Simulation summary

Formula	Functional	Remark	Thermochemical threshold energy at 0 K [eV]
gas-phase dissociative ionization e⁻ + BiMe2 → BiMe + CH3⁺ + 2 e⁻	ωB97M-V//ωB97X-D3(BJ)	not checked against measurements	11.55
formation of the MoSCl2⁺/Cl⁻ ion pair in electron collisions with free MoSCl3 molecules	ωB97M-V//ωB97X-D3(BJ)	not checked against measurements	8.52